1. PdZr2Se2S4 in P-3m1: r2SCAN+rVV10 atomic volume 23 Å³/atom
2. MgAuIn in Pnma: DFT-r2SCAN atomic volume 21 Å³/atom